According to r2SCAN+SOC, a SnHfS₃Se(110) slab (space group Imm2) (10.4 Å thin film) has an ionization potential of 6.24 eV.

At the r2SCAN+rVV10 level, a HfBi₂FeO₆(010) slab (space group P2₁/c) (9.0 Å thin film) shows an ionization potential of 4.41 eV.